PET-MAD-S 1.6 (machine-learned potential) gives a Cu_Pd× center (site 2 of 4) in CuIn2Pd9 (P4/mmm) (24-atom cell, μi = μi(pure element)) a defect formation energy of 0.26 eV.

r2SCAN gives a V_C× center (next to 6 Ta) in CTaW (P-3m1) (simulation box of 48 atoms) a mean outward shift of the defect site's first shell of neighbours of 0.015 Å and a largest shift of a host atom of 0.017 Å.

PET-MAD-S 1.6 (machine-learned potential) predicts that a P_Se center in ordered ScSe0.5S0.5 (P6_3/mmc) (1 out of 8) has a substitution energy of 0.49 eV.

PBEsol gives V substituting for Ti (site 1 of 2) in HfTi5Nb2N8 (I4/mmm) (1 in 10) a density of states within about 0.4 eV of the Fermi level of 0.459 states/eV per atom, a spin polarisation near the Fermi level of 0.73 %, a net spin moment of the cell of 0.392 μB and a largest spin moment on one atom of 0.459 μB.

HISS gives a Cr_Fe center in Fe2MnNi5Pt2 (C2/m) (1 out of 6) (remark: doubtful: the cells may be in different spin or electronic states, so their differences needn't come from the stated change) a density of states within about 0.4 eV of the Fermi level of 0.241 states/eV per atom, a spin polarisation near the Fermi level of -22.89 %, a net spin moment of the cell of 47.84 μB and a largest spin moment on one atom of 4.057 μB.

PBEsol gives a (010) slab of Al2MoTi (Imm2) (slab thickness = 6.3 Å) a work function of 4.44 eV.

SevenNet-0 (machine-learned potential) gives Cu2PdSc3Zn3 (P-62m) a shear modulus (Hill average) of 21.49 GPa, a Young's modulus (Hill average) of 59.99 GPa, an elastic constant C11 of 135.5 GPa, an elastic constant C12 of 87.16 GPa, an elastic constant C13 of 87.50 GPa and an elastic constant C33 of 95.17 GPa.

PBEsol predicts that GeNiTa2 (P2_1/m) (remark: without LO-TO splitting) has a top optical phonon of 316 cm⁻¹.